Within DFT (LDA), monoclinic FeRbPBr in Cc, no. 9 (ε_[001] = +1%, uniaxial) (remark: doubtful) is found to have a density of states within about 0.2 eV of the Fermi level of 0.645 states/eV per atom.